LiCuTe (F-43m) by r2SCAN meta-GGA => modulus of rigidity (G) 25 GPa, elastic modulus 64 GPa
Rb$_5$I$_3$BrCl (Imm2) by r2SCAN+rVV10 => calculated density 3.47 g cm⁻³, decomposition energy (negative if stable) 16 meV/atom, cohesive energy per atom 2.99 eV atom⁻¹
LiYSiO4 (Pbcn) by HSE06 hybrid DFT => magnetic moment 0.0 Bohr magnetons per atom
AuScO$_2$ (P6$_3$/mmc) by DFT (PBEsol) => cell volume per atom 14 Å3/atom